First-principles data

rev-vdW-DF2//r2SCAN+rVV10 gives the reaction HCl(g) → Cl(surface) + 1/2 H2(g) on initially bare Ge(100), with buckled dimers (p(2×2)), after adsorbing 7.8 Cl per nm² (1.28 nm² cell) (remark: r2SCAN+rVV10 missed its lab check on metals; a rebuilt layer, which a real surface needn't reach) a mean reaction energy (from zero up to this coverage) of -0.90 eV.

rev-vdW-DF2//r2SCAN+rVV10 gives the reaction I(g) → I(surface) on initially bare Si(111), with adatoms and rest atoms (2×2), after adsorbing 1.3 I per nm² (1.53 nm² cell) (remark: r2SCAN+rVV10 missed its lab check on metals; a rebuilt layer, which a real surface needn't reach) a mean reaction energy (from zero up to this coverage) of -3.04 eV.